Task: estimate the rVV10 result for 2H-WS2 (P63/mmc).
Answer: mean electron mass 0.56 electron masses